Computed values

Task: estimate the rev-vdW-DF2 result for W(CO)6 adsorbed on the Mo(110)(2×1)-O surface with O in threefold hollows at 1/2 ML (coverage 0.89 per nm², intact) (remark: at best metastable, as a reacted form is lower in r2SCAN+rVV10).
Answer: shortest adsorbate–surface C–Mo distance 2.06 Å